crystal & space group & functional & result \\
\hline
Ti8CoOs3 & P4/mmm & DFT-r2SCAN & volume 15.1 Å³ per atom \\
Ag$_{5}$Pb$_{2}$O$_{6}$ & C2/m & DFT-PBEsol & ρ$_{calc}$ 8.62 g cm⁻³; DOS at the Fermi level 0.15 per eV per atom \\
ZnBe4O5 & Cmc21 & DFT-HSE06 & computed smallest valence-to-conduction band separation at the same k-point 6.70 eV \\
NiNbSe$_{3}$ & C2/m & r2SCAN+rVV10 & volume 20.8 Å³ per atom \\